{"formula": "HfO2", "sg": "Pca21", "case": "F on O's site next to Y on Hf's site, charge +1, spin 1/2, on the O site with 3 Hf at a mean 2.10 Å, about C1 symmetry, nucleus: O with 3 Hf at 2.09 to 2.17 Å, 2.7 Å from the atom with the most spin", "xc": "HSE06", "remark": "the electron may be partly the host's own", "¹⁷O A_iso [MHz]": -7.21, "¹⁷O dipolar hyperfine coupling T (A∥ = a_iso + 2T) [MHz]": -7.57, "¹⁷O quadrupolar coupling constant C_Q [MHz]": 0.90, "electric field gradient asymmetry parameter": 0.56, "Voronoi spin population of the atom [electrons]": 0.042, "spin-up minus spin-down s occupation in the atom's PAW sphere [electrons]": 0.001}
{"formula": "baddeleyite (zirconium oxide)", "case": "Sc atom occupying a Zr lattice site paired with a F atom occupying an O lattice site (Sc_Zr–F_O), charge +1, spin 1/2, on the O site with 3 Zr at a mean 2.09 Å, about C1 symmetry, nucleus: O with 1 Sc at 2.16 Å and 2 Zr at 2.19 to 2.26 Å, with the most spin", "xc": "PBEsol on HSE06 geometries", "¹⁷O A_iso [MHz]": -17.2, "¹⁷O dipolar hyperfine coupling T (A∥ = a_iso + 2T) [MHz]": -73.0, "¹⁷O quadrupolar coupling constant C_Q [MHz]": -8.21, "Voronoi spin population of the atom [electrons]": 0.509}